transition-state theory on rev-vdW-DF2//r2SCAN+rVV10 run on noncrystalline SiO₂ surface with 4.1 OH per 100 Å², etch step (*O)3SiF + HF(g) + iPrOH(g) → (*O)2SiF2 + *OH + CH3(CH(CH3)(OH))(g) (HF breaking the Si-O back bond, with iPrOH as the proton's relay), reacting Si: initial d(Si-F) = 1.58 Å, d(Si-O) = 1.60, 1.61, 1.63 Å, 1.61 Å bond broken, 1.45 nm² supercell (remark: r2SCAN+rVV10 missed its lab check on barriers; a higher saddle may lie on the way; one patch of a glass that a learned potential made; one site of one small amorphous model; the reference surface relaxed to a lower form; the surface is metastable, as it has a lower form) finished: log10(k/s⁻¹) for barrier crossing from the adsorbed state at 25 °C = -5.7, log10(k/s⁻¹) for barrier crossing from the adsorbed state at 250 °C = 2.0, log10(k/s⁻¹) for barrier crossing from the adsorbed state at 600 °C = 6.0
transition-state theory on r2SCAN+rVV10 run on H/Si(100)-(2×1) with H-Si-Si-H dimers, etch step (*Si)2(*SiH)SiH + HCl(g) → (*Si)2SiHCl + *SiH2 (HCl breaking the Si-Si dimer bond; biaxially strained by +2%), in-plane cell area of 1.23 nm² (remark: this method missed its lab check on barriers) finished: log10(k/s⁻¹) for barrier crossing from the adsorbed state at 25 °C = -10.3, log10(k/s⁻¹) for barrier crossing from the adsorbed state at 250 °C = -0.7
transition-state theory on r2SCAN+rVV10 run on otherwise clean GaP(110), reaction H* + H* → H2(g) (recombinative desorption) at two top atoms that face each other across a trough (Ga-H and P-H), simulation cell of area 1.25 nm² (remark: this method missed its lab check on barriers) finished: log₁₀[k(400 °C)/s⁻¹] for the barrier-crossing step = 7.9, log₁₀[k(550 °C)/s⁻¹] for the barrier-crossing step = 8.9, log₁₀[k(700 °C)/s⁻¹] for the barrier-crossing step = 9.5
transition-state theory on RPBE//r2SCAN+rVV10 run on H-terminated Ge(001)-(2×1) except at the reaction site, reaction SiH2CH3* + H* → SiH2* + CH4(g) (elimination from an adsorbed fragment; the group's CH3 leaves with the other site's H) at neighbouring atoms of two dimers in one row (Ge-SiH2CH3 and Ge-H), surface supercell of 2.56 nm² (remark: not checked against measurements; a lower path may exist; a spin crossing wasn't calculated; a state with two lone dangling bonds may have a lower, spin-polarized form) finished: lg(k/s⁻¹) at 300 °C = -9.0, lg(k/s⁻¹) at 400 °C = -5.8, lg(k/s⁻¹) at 500 °C = -3.5
transition-state theory on r2SCAN+rVV10 run on fluorinated wurtzite ZnO(10-10), with 11.9 F per nm², ligand transfer F* + HfCl4 → Cl* + HfFCl3, which hands Cl to a top Zn atom (originally bonded to 4 F and 1 O), 1.34 nm² cell (remark: this method missed its lab check on barriers; a higher saddle may lie on the way; the products lie above the transition state; the saddle may be that of another motion; the surface is metastable, as it has a lower form) finished: log10(k/s⁻¹) from the adsorbed state at 150 °C = 7.7, log10(k/s⁻¹) from the adsorbed state at 250 °C = 8.7, log10(k/s⁻¹) from the adsorbed state at 350 °C = 9.3
transition-state theory on HSE06-D3(BJ)//r2SCAN+rVV10 run on β-Si₃N₄(0001) surface with 6.0 NH₂/nm² and 6.0 NH/nm², reaction N-H* + Ge(OMe)4 → N-Ge(OMe)3* + MeOH (first ligand exchange), simulation cell of area 1.50 nm² (remark: r2SCAN+rVV10 missed its lab check on barriers) finished: log10(k/s⁻¹) from the adsorbed state at 100 °C = 6.7, log10(k/s⁻¹) from the adsorbed state at 200 °C = 8.1, log10(k/s⁻¹) from the adsorbed state at 300 °C = 9.0, log10(k/s⁻¹) from the adsorbed state at 400 °C = 9.6
transition-state theory on r2SCAN+rVV10 run on clean anatase-TiO₂(101), reaction ZrCl4 → ZrCl3* + Cl* (dissociative adsorption), simulation cell of area 1.16 nm² (remark: this method missed its lab check on barriers; a higher saddle may lie on the way) finished: log10(k/s⁻¹) from the adsorbed state at 100 °C = 0.7, log10(k/s⁻¹) from the adsorbed state at 200 °C = 3.5, log10(k/s⁻¹) from the adsorbed state at 300 °C = 5.3, log10(k/s⁻¹) from the adsorbed state at 400 °C = 6.6
transition-state theory on RPBE//r2SCAN+rVV10 run on F-covered Co(0001) (1.2 F atoms per nm² on the terrace), etch step *CoF + *F → CoF2(g) (the Co is an adatom, and takes F from the terrace), cell area 0.84 nm² (remark: not checked against measurements; the products lie above the transition state) finished: log10 of the rate constant in reciprocal seconds for surmounting the barrier from the start of the path, at 25 °C = 6.3, log10 of the rate constant in reciprocal seconds for surmounting the barrier from the start of the path, at 250 °C = 9.1, log10 of the rate constant in reciprocal seconds for surmounting the barrier from the start of the path, at 600 °C = 10.7
transition-state theory on RPBE//r2SCAN+rVV10 run on α-Al₂O₃(0001) hydroxylated to 15.3 bridging OH/nm², reaction OH* + H2O2 → OOH* + H2O (surface group's replacement), simulation cell of area 1.37 nm² (remark: not checked against measurements; a lower path may exist; the product isn't quite the equation's) finished: log10(k/s⁻¹) from the adsorbed state at 100 °C = -24.1, log10(k/s⁻¹) from the adsorbed state at 200 °C = -16.1, log10(k/s⁻¹) from the adsorbed state at 300 °C = -11.0, log10(k/s⁻¹) from the adsorbed state at 400 °C = -7.3
transition-state theory on rev-vdW-DF2//r2SCAN+rVV10 run on AlN(101̄0) passivated with one NH₂ group per top-layer Al and one H atom per top-layer N, reaction N-H* + AlH3(NMe3) → N-AlH2(NMe3)* + H2 (first ligand exchange), simulation cell of area 0.93 nm² (remark: r2SCAN+rVV10 missed its lab check on barriers; a higher saddle may lie on the way; a lower path may exist) finished: log10(k/s⁻¹) from the adsorbed state at 100 °C = 0.7, log10(k/s⁻¹) from the adsorbed state at 200 °C = 3.2, log10(k/s⁻¹) from the adsorbed state at 300 °C = 4.9, log10(k/s⁻¹) from the adsorbed state at 400 °C = 6.0
transition-state theory on r2SCAN+rVV10 run on adsorbate-free InP(110), reaction PH2C(CH3)3(g) → PHC(CH3)3* + H* (dissociative adsorption; PHC(CH3)3 goes to the In atom and H to the P atom) at two top atoms that face each other across a trough (bare In and bare P), simulation cell of area 1.47 nm² (remark: this method missed its lab check on barriers) finished: log10(k/s⁻¹) from the adsorbed state at 400 °C = 8.3, log10(k/s⁻¹) from the adsorbed state at 550 °C = 9.1, log10(k/s⁻¹) from the adsorbed state at 700 °C = 9.7
transition-state theory on r2SCAN+rVV10 run on hydrogen-passivated Si₀.₅Ge₀.₅(100)-2×1 surface with a single H bonded to every dimer atom, etch step (*Ge)2(*SiH)Ge(OH) + H2O(g) + H2O(g) → (*Ge)(*SiH)Ge(OH)2 + *GeH + H2O(g) (H2O breaking the Ge-Ge back bond, with a second H2O as the proton's relay), in-plane cell area of 1.22 nm² (remark: this method missed its lab check on barriers; one random arrangement of the alloy) finished: log10(k/s⁻¹) for barrier crossing from the adsorbed state at 25 °C = -17.3, log10(k/s⁻¹) for barrier crossing from the adsorbed state at 250 °C = -5.2, log10(k/s⁻¹) for barrier crossing from the adsorbed state at 600 °C = 1.3
transition-state theory on r2SCAN+rVV10 run on otherwise clean GaAs(110) surface, reaction H* + H* → H2(g) (recombinative desorption) at two bonded surface atoms (Ga-H and N-H), surface supercell of 1.35 nm² (remark: this method missed its lab check on barriers) finished: lg(k/s⁻¹) at 400 °C = -0.6, lg(k/s⁻¹) at 550 °C = 2.0, lg(k/s⁻¹) at 700 °C = 3.7
transition-state theory on HSE06-D3(BJ)//r2SCAN+rVV10 run on hydroxylated monoclinic-phase HfO₂(001) at 7.6 bridging OH per nm², reaction O-H* + O-SiH2(NEt2)* → (O)2SiH2* + HNEt2 (later ligand exchange; following O-H* + SiH2(NEt2)2 → O-SiH2(NEt2)* + HNEt2; the grafted Si is bonded to one O of the surface), simulation cell of area 1.06 nm² (remark: r2SCAN+rVV10 missed its lab check on barriers) finished: log₁₀[k(100 °C)/s⁻¹] for the barrier-crossing step = -0.1, log₁₀[k(200 °C)/s⁻¹] for the barrier-crossing step = 2.5, log₁₀[k(300 °C)/s⁻¹] for the barrier-crossing step = 4.3, log₁₀[k(400 °C)/s⁻¹] for the barrier-crossing step = 5.5
transition-state theory on HSE06-D3(BJ)//r2SCAN+rVV10 run on HfF₄(100) plus one HfF₄ unit, ligand transfer F* + Hacac → acac* + HF, which hands acac to the added Hf atom (originally bonded to 6 F), cell area 1.52 nm² (remark: r2SCAN+rVV10 missed its lab check on barriers; a higher saddle may lie on the way; a lower path may exist) finished: log10(k/s⁻¹) from the adsorbed state at 150 °C = -6.9, log10(k/s⁻¹) from the adsorbed state at 250 °C = -3.1, log10(k/s⁻¹) from the adsorbed state at 350 °C = -0.5
transition-state theory on rev-vdW-DF2//r2SCAN+rVV10 run on non-crystalline Ta₂O₅ with 4.7 surface OH per nm², reaction O-H* + O-AlMe(OiPr)* → (O)2Al(OiPr)* + CH4 (later ligand exchange; following O-H* + AlMe2(OiPr) → O-AlMe(OiPr)* + CH4; the grafted Al is bonded to one O and one OH of the surface), surface supercell of 1.27 nm² (remark: r2SCAN+rVV10 missed its lab check on barriers; may be largely strain; one patch of a glass that a learned potential made) finished: lg(k/s⁻¹) at 100 °C = 1.1, lg(k/s⁻¹) at 200 °C = 3.5, lg(k/s⁻¹) at 300 °C = 5.0, lg(k/s⁻¹) at 400 °C = 6.1
transition-state theory on r2SCAN+rVV10 run on hydroxylated rutile SnO2(110), with 4.7 terminal OH and 4.7 bridging OH per nm², reaction O-InMe(dmp)* + H2O → O-In(OH)(dmp)* + CH4 (co-reactant's ligand exchange; following O-H* + InMe2(dmp) → O-InMe(dmp)* + CH4; the grafted In is bonded to two OH of the surface; dmp = 3-dimethylaminopropyl), 1.29 nm² cell (remark: this method missed its lab check on barriers; a higher saddle may lie on the way; a lower path may exist; sensitive to the slab's thickness) finished: log10(k/s⁻¹) from the adsorbed state at 300 °C = 0.7, log10(k/s⁻¹) from the adsorbed state at 400 °C = 2.5
transition-state theory on ωB97M-V//r2SCAN+rVV10 run on otherwise clean GaAs(110) surface, reaction CH3* + H* → CH4(g) (recombinative desorption) at two bonded surface atoms (Ga-CH3 and P-H), surface supercell of 1.35 nm² (remark: r2SCAN+rVV10 missed its lab check on barriers; a higher saddle may lie on the way) finished: lg(k/s⁻¹) at 400 °C = -2.2, lg(k/s⁻¹) at 550 °C = 0.6, lg(k/s⁻¹) at 700 °C = 2.6
transition-state theory on rev-vdW-DF2//r2SCAN+rVV10 run on GaN(101̄0) passivated with one NH₂ group per top-layer Ga and one H atom per top-layer N, reaction N-H* + AlMe3 → N-AlMe2* + CH4 (first ligand exchange), simulation cell of area 0.99 nm² (remark: r2SCAN+rVV10 missed its lab check on barriers) finished: log10(k/s⁻¹) from the adsorbed state at 100 °C = -0.7, log10(k/s⁻¹) from the adsorbed state at 200 °C = 2.1, log10(k/s⁻¹) from the adsorbed state at 300 °C = 3.9, log10(k/s⁻¹) from the adsorbed state at 400 °C = 5.2
transition-state theory on rev-vdW-DF2//r2SCAN+rVV10 run on clean (101̄0)-oriented GaN surface, reaction NH3(g) → NH2* + H* (dissociative adsorption; NH2 goes to the B atom and H to the N atom) at two bonded surface atoms (bare B and bare N), surface supercell of 1.32 nm² (remark: r2SCAN+rVV10 missed its lab check on barriers; a higher saddle may lie on the way; the adsorbed state is at another site) finished: log10(k/s⁻¹) from the adsorbed state at 700 °C = 5.0, log10(k/s⁻¹) from the adsorbed state at 900 °C = 6.4, log10(k/s⁻¹) from the adsorbed state at 1100 °C = 7.4
transition-state theory on r2SCAN+rVV10 run on 4H-SiC(0001) with one OH on each top Si atom, reaction O-H* + WF6 → O-WF5* + HF (first ligand exchange), surface supercell of 0.98 nm² (remark: this method missed its lab check on barriers; a lower path may exist; on the hexagonally stacked one of this polytype's two terraces) finished: log10(k/s⁻¹) from the adsorbed state at 300 °C = 4.2, log10(k/s⁻¹) from the adsorbed state at 400 °C = 5.1